First-principles data

With PET-OMat-S (machine-learned potential), we obtain for the (100) Si₅C surface [Imm2, No. 44] (5.3 Å film) a surface formation energy of 1.37 J m⁻².